PdInTaO6 in P42nm by r2SCAN meta-GGA → Ta quadrupolar coupling magnitude 833 MHz, highest zero-field quadrupole resonance frequency of the Ta nuclei 160 MHz